Computed values

NiAgCu2 (space group #119) was studied in EAM (force field), where its Hill-averaged shear modulus GH equals 20.09 GPa, its Young's modulus E in the Hill approximation equals 56.87 GPa, its elastic stiffness c11 equals 119.8 GPa, its elastic stiffness c12 equals 110.1 GPa, its elastic stiffness c13 equals 105.7 GPa and its elastic stiffness c33 equals 123.2 GPa.
Within GGA-PBEsol, Fr2CuAgTiS4 (space group C222) (+2% uniaxial strain along [010]) is found to have a volume of 26 Å³ per atom.
Li3Sc3Ag3Al2Ga (space group #44) was studied in r²SCAN-L, where its heat of formation equals -0.3 eV per atom.
NbSi5C6 (space group #156) was studied in PET-OMat-S (machine-learned potential), where its elastic stiffness c44 equals 69.13 GPa, its Poisson's ratio from the Hill-averaged bulk and shear moduli equals 0.255, its longitudinal sound speed in the polycrystalline material equals 9.672 km/s, its polycrystalline shear wave velocity equals 5.544 km/s and its θD from elastic constants equals 821.3 K.
CoAlRuCu (space group #139) was studied in GGA-PBEsol, where its electronic DOS in a window of about ±0.4 eV centered on the Fermi energy equals 0.946 states/eV per atom, its electron spin polarization in an energy window around EF equals -25.27 %, its Hill-averaged shear modulus GH equals 68.96 GPa, its Young's modulus E in the Hill approximation equals 185.1 GPa, its largest normal-mode wavenumber at the simulation cell's Brillouin-zone center equals 340.1 1/cm and its maximum local spin moment equals 1.171 μ_B.
Within LDA (VWN), Sr2Ag (space group Pnnm) (at 2 GPa) is found to have an electronic DOS in a window of about ±0.2 eV centered on the Fermi energy of 0.687 states/eV per atom.
Within DFT-LDA, Sr2GaO4 (space group #139) (cell parameters taken from Sr2AlO4) (remark: doubtful: the average over energy may be far from the value at the Fermi level itself, and can even change the other way) is found to have an electronic DOS in a window of about ±0.2 eV centered on the Fermi energy of 1.294 states/eV per atom.
AgBiSF2 (space group #63) was studied in r2SCAN meta-GGA, where its volume equals 20 Å³ per atom.
Within HSE06 hybrid DFT, Li3AgBr2 (space group I4/mmm) is found to have a heat of formation of -1.0 eV per atom.
Within GGA-PBEsol, HfFeIrGa (space group #216) is found to have a B0 of 220 GPa.
Within HISS, PdNi2Al (space group #123) (ε_[001] = -0.5%, uniaxial) (remark: doubtful: the cell isn't fully relaxed) is found to have a volume of 13 Å³ per atom.
Within MACE-MPA-0 (machine-learned potential), AlB2-type calcium disilicide (space group #191) (at 10 gigapascals) is found to have a minimum optical phonon frequency ω_min at the Γ point (imaginary modes negative) of 65.43 1/cm.
HgMn3SeTe3 (space group #156) was studied in PET-OMat-S (machine-learned potential) (remark: not the ground state), where its Hill-averaged shear modulus GH equals 11.32 GPa, its Young's modulus E in the Hill approximation equals 30.75 GPa, its elastic stiffness c11 equals 51.19 GPa, its elastic stiffness c12 equals 29.84 GPa, its elastic stiffness c13 equals 27.27 GPa and its elastic stiffness c33 equals 53.25 GPa.
Within GGA-PBEsol, Sc3Pd2Pt (space group P4/mmm) is found to have a B0 of 132 GPa.
BaCu2 (space group #191) was studied in HSE06 hybrid DFT (remark: without LO-TO splitting), where its top zone-centre optical mode equals 134 1/cm.
La2In3Ge (space group #25) was studied in HSE06 hybrid DFT, where its calculated band gap equals 0.0 eV.